Calculated properties

Compound; System; Method; Remark; Result
V_N–F complex near the SiO2/polar GaN interface; depth 3.9 Å in the GaN, Ga-polar (0001) face against SiO2, interface 1; HSE06; "one site in one model; not checked against measurements"; "binding energy of F referenced to interstitial F (4.9 Å into GaN), Fermi energy at the VBM of GaN, positive = bound 6.95 eV; binding energy of F (positive for bound) referenced to the F interstitial 4.9 Å deep in GaN, E_F at midgap of GaN 4.78 eV; F trapping energy relative to the F interstitial 4.9 Å into GaN (positive = bound), E_F = E_C of GaN 2.36 eV"
nitrogen dangling bond with three Ga neighbours plus an added F atom, near the interface of Si3N4 grown on the polar faces of GaN; depth 1.1 Å in the GaN, N-polar (000-1) face against Si3N4, interface 2; r2SCAN; "one site in one model; the site was built around H, so may be tight; a lower structure may be missing; not checked against measurements"; binding energy of F referenced to interstitial F (4.9 Å into GaN), Fermi energy at the VBM of GaN, positive = bound 2.06 eV